Simulation summary

CdxSn1−xSe (x = 0.95) (P63mc), substitutionally disordered alloy by r²SCAN+rVV10 -> heat of formation -0.7 eV atom⁻¹
orthorhombic MgB2C2 (Cmce), C interstitial (C_i) by r²SCAN with HSE06 band edges (remark: further charges may be stable) -> emission FWHM at 300 K for electron capture in charge state 0 0.35 eV